Simulation summary

ordered CdTe₀.₅Se₀.₅ (P3m1), (11-20)-oriented surface, outermost layer Cd₂TeSe, subsurface Cd₂TeSe by r2SCAN+rVV10 => mean of the two principal surface stresses (tension positive) 0.3 N/m
InCdPS (R3m), (01-18)-oriented surface, outermost layer InCdPS, subsurface InCdPS by r2SCAN+rVV10 => average surface energy 0.71 J/m2, directionally averaged mean tensile surface stress f 0.4 N/m
Hf₃CeO₈ (P1), substitutional Al impurity at the Hf site, 1a (0.48, 0.51, 0.95) by r2SCAN with HSE06 band edges (remark: further charges may be stable) => 0–0 transition energy for electron capture starting from charge state 0 2.71 eV, reorganisation energy λ for electron capture by a centre of charge 0 0.91 eV, average vibrational quantum for electron capture by a centre of charge 0 48 meV, lower bound on the Huang–Rhys factor S for electron capture in charge state 0 18.9, classical activation energy for non-radiative electron capture by a centre of charge 0 0.90 eV, free-to-bound emission peak (radiative electron capture, initial q = 0) 1.81 eV
Zn2TeSe (R3m), Se on Zn's site, site 3a at 0 0 0, in the growth that favours it most by r2SCAN+rVV10 with HSE06 band edges => formation energy at the VBM for charge state +2 2.22 eV, formation energy at the VBM for charge state +1 2.28 eV, formation energy at the VBM for charge state 0 2.55 eV, formation energy at the VBM for charge state -1 3.98 eV, formation energy at the VBM for charge state -2 4.59 eV
Mn0.25Zr0.75Pt3 (Pm-3m), random alloy by DFT-r2SCAN => mixing energy -17.9 meV atom⁻¹, ΔH_mix/[x(1 − x)] -0.381 eV per shared site, net spin magnetization 0.31 μB/atom, mass per unit volume 17.35 g/cm^3, relative volume of mixing ΔV_mix/V_Vegard 0.3 %
ZnSe2O5 (Pbcn), Li on Zn's site, in equilibrium with the phases into which the crystal would decompose by r2SCAN with HSE06 band edges (remark: further charges may be stable) => formation energy for EF in the middle of the band gap -0.33 eV
CsCl-type PtZr, (111)-oriented surface, outermost layer Zr, subsurface Pt by DFT-r2SCAN => work function φ 3.20 eV
FeCa₂N₂ (C2/m), (20-1)-oriented surface, outermost layer Ca, subsurface CaN₂, from the bulk band edges by DFT-r2SCAN => VBM depth below vacuum 2.13 eV
BaAg2PdF6 (C2/m), O on F's site, site 8j at 0.08 0.26 0.37 by r2SCAN with HSE06 band edges => number of unpaired spins in charge state +1 2, number of unpaired spins in charge state 0 1, number of unpaired spins in charge state -1 0.00
monoclinic gallia, complex of a substitutional N impurity at the O site and a substitutional Zn impurity at the Ga site by DFT-r2SCAN => (3+/2+) thermodynamic transition level above the valence band edge 0.22 eV, (0/-) thermodynamic transition level above the valence band edge 1.13 eV, (-/2-) thermodynamic transition level above the valence band edge 2.38 eV
In₅Ti₂ (P4/mbm), neutral vacancy on the In sublattice, In-rich chemical potential, lattice site 2c, frac. coords. [0, 0.5, 0.5] by DFT-r2SCAN => unrelaxed E_form 1.68 eV, change in net magnetisation 0.5 μB
Cs₂B₁₂H₁₂ (cesium closo-dodecaborate) (Fm-3), (111)-oriented surface, outermost layer 3 H, subsurface Cs, from the bulk band edges by DFT-HSE06 => VBM depth below vacuum 7.28 eV